Computed values

| compound | system | method | remark | result |
|---|---|---|---|---|
| CH3-terminated amorphous SiO2 (4.1 Si-CH3 nm⁻²) | C atom (in a molecule with no bond to the surface; bonded to H and 2 N; C-N 1.32 to 1.34 Å) of intact adsorbed 1,2,4-triazole, adsorbed at a surface density of 0.69 × 10¹⁴ per cm² | r2SCAN ΔSCF on r2SCAN+rVV10 geometries | its lab check passed, but had no case like this; one small patch, and a learned potential made the glass | carbon 1s ionisation energy referred to the adsorbate-free surface's vacuum level after calibration against a single measured line 291.04 eV |
| p(2×1)-O/Mo(110) (0.5 ML, threefold hollow) | C atom (in C2H5S; bonded to 2 H, C and S) of reacted EtSH (split into C2H5S (on Mo) and H (on Mo)), adsorbed at a surface density of 0.89 × 10¹⁴ per cm² | RPBE ΔSCF on r2SCAN+rVV10 geometries | its lab check passed, but had no case like this; other products may be lower | Fermi-referenced C 1s XPS binding energy calibrated to a single measured peak 284.64 eV |
| hydroxylated monoclinic HfO2(-111) surface (2.3 terminal OH/nm², 2.3 bridging OH/nm²) | C atom (bonded to 3 H and C; one of 2 alike) of intact adsorbed AlMe2(OiPr), adsorbed at a surface density of 0.76 × 10¹⁴ per cm² | r2SCAN ΔSCF on r2SCAN+rVV10 geometries | its lab check passed, but had no case like this | carbon 1s ionisation energy referred to the adsorbate-free surface's vacuum level after calibration against a single measured line 289.36 eV |
| Ru(0001) with one hcp-bound O atom per four top-layer Ru atoms (2×2 periodicity) | C atom (in C8H13Pt; bonded to 3 H and Pt; one of 2 alike) of the adsorbed product of the step Pt(MeCp)Me3 → Pt(MeCp)Me2* + Me*, adsorbed at a surface density of 0.99 × 10¹⁴ per cm² | RPBE ΔSCF on r2SCAN+rVV10 geometries | its lab check passed, but had no case like this; the product may have lower forms | Fermi-referenced C 1s XPS binding energy calibrated to a single measured peak 283.69 eV |
| bare CoSi2(111), ending in a Si-Co-Si trilayer | C atom (in C4CoO4; bonded to O and Co; C-O 1.14 Å, C-Co 1.79 Å; one of 2 alike) of reacted Co2(CO)8 (split into 2 × C4CoO4 (on Co and Si)), coverage 0.91 per nm² | r2SCAN ΔSCF on r2SCAN+rVV10 geometries | its lab check passed, but had no case like this; other products may be lower | Fermi-referenced C 1s XPS binding energy calibrated to a single measured peak 286.14 eV |
| bare Rh(111) surface | C atom (in CO; bonded to O, and to 3 Rh of the surface; one of 2 alike) of reacted W(CO)6 (split into C4O4W (on Rh) and 2 × CO (on Rh)), adsorbed at a surface density of 1.01 × 10¹⁴ per cm² | r2SCAN ΔSCF on r2SCAN+rVV10 geometries | its lab check passed, but had no case like this; other products may be lower | Fermi-referenced C 1s XPS binding energy calibrated to a single measured peak 285.23 eV |
| Si(100)-(2×1), with one Cl on each dimer atom | C atom (in C7H6O; bonded to H and 2 C; one of 5 alike) of reacted benzaldehyde (inserted into a surface Si-Si bond), coverage 0.85 per nm² | HSE06 ΔSCF on r2SCAN+rVV10 geometries | its lab check passed, but had no case like this; other products may be lower | carbon 1s ionisation energy referred to the adsorbate-free surface's vacuum level after calibration against a single measured line 289.47 eV |
| gaseous tricarbonyl(methylcyclopentadienyl)manganese (Mn(MeCp)(CO)3) | C atom (bonded to O and Mn; one of 3 alike), molecule in isolation | PBEsol ΔSCF on r2SCAN+rVV10 geometries | its lab check passed, but lacked some of these elements | C 1s binding energy (referenced to the vacuum level, calibrated to one measured line) 292.55 eV; C 1s core-level shift with respect to C bound to 4 H atoms in gaseous CH4 1.71 eV |
| Ir(111)-(2×2) with 0.25 ML of O in fcc sites | C atom (in C5H4N; bonded to H and 2 C; one of 3 alike) of reacted pyridine (split into C5H4N (on Ir and O) and H (on Ir)), adsorbed at a surface density of 0.98 × 10¹⁴ per cm² | PBEsol ΔSCF on r2SCAN+rVV10 geometries | its lab check passed, but had no case like this; other products may be lower | Fermi-referenced C 1s XPS binding energy calibrated to a single measured peak 284.00 eV |
| β-Si3N4(0001) with 6.0 NH2 and 6.0 NH per nm² | C atom (in C3H12HfN3; bonded to 3 H and C) of the adsorbed product of the step N-Hf(NH2)(NEtMe)2* + NH3 → N-Hf(NH2)2(NEtMe)* + HNEtMe (earlier: Hf(NEtMe)4 binds at N-H and loses NEtMe as HNEtMe, then NH3 replaces the grafted group's NEtMe with NH2, releasing HNEtMe), coverage 0.67 per nm² | PBEsol ΔSCF on r2SCAN+rVV10 geometries | its lab check passed, but had no case like this; the product may have lower forms | carbon 1s ionisation energy referred to the adsorbate-free surface's vacuum level after calibration against a single measured line 288.50 eV |
| (0001)-oriented α-Al2O3 with its surface hydroxylated to 15.3 bridging OH per nm² | C atom (bonded to 3 H and Al; one of 2 alike) of intact adsorbed AlMe2(OiPr), adsorbed at a surface density of 0.73 × 10¹⁴ per cm² | HSE06 ΔSCF on r2SCAN+rVV10 geometries | its lab check passed, but had no case like this | carbon 1s ionisation energy referred to the adsorbate-free surface's vacuum level after calibration against a single measured line 287.44 eV |
| clean (100) surface of germanium with p(2×2) ordering of buckled dimers | C atom (in C9H24HfN3; bonded to 3 H and C; C-C 1.51 Å; one of 2 alike) of the adsorbed product of the step Hf(NEtMe)4 → Hf(NEtMe)3* + NEtMe*, adsorbed at a surface density of 0.78 × 10¹⁴ per cm² | HSE06 ΔSCF on r2SCAN+rVV10 geometries | its lab check passed, but had no case like this; the product may have lower forms | carbon 1s ionisation energy referred to the adsorbate-free surface's vacuum level after calibration against a single measured line 289.56 eV |
| gaseous diethylamine (HNEt2) | C atom (bonded to 3 H and C; one of 2 alike), molecule in isolation | PBEsol ΔSCF on r2SCAN+rVV10 geometries | - | C 1s binding energy (referenced to the vacuum level, calibrated to one measured line) 290.58 eV; C 1s core-level shift with respect to C bound to 4 H atoms in gaseous CH4 -0.26 eV |
| bare Co(0001) surface | C atom (in C2H5S; bonded to 3 H and C) of reacted EtSH (split into C2H5S (on Co) and H (on Co)), adsorbed at a surface density of 1.19 × 10¹⁴ per cm² | PBEsol ΔSCF on r2SCAN+rVV10 geometries | its lab check passed, but had no case like this; other products may be lower; the hole is probably overscreened in this small cell | Fermi-referenced C 1s XPS binding energy calibrated to a single measured peak 284.76 eV |
| bare RuAl(110) | C atom (in C2H5S; bonded to 3 H and C) of reacted EtSH (split into C2H5S (on Ru) and H (on Ru)), coverage 1.00 per nm² | RPBE ΔSCF on r2SCAN+rVV10 geometries | its lab check passed, but had no case like this; other products may be lower | Fermi-referenced C 1s XPS binding energy calibrated to a single measured peak 284.82 eV |